Calculated properties

GdTl (P4/mmm), (211) slab by r2SCAN => work function 3.34 eV
Sr8HgBi5 (I-4) by r²SCAN+rVV10 => density 6.26 g/cm³, energy above competing phases 27 meV/atom, cohesive energy 3.10 eV/atom, states at Fermi level 0.13 per eV per atom
La4Ti5Te3O24 (P1) by r2SCAN => bulk modulus 112 GPa
Bi(SO4)F3 (P212121) by HSE06+D3 => energy of formation -1.37 eV/atom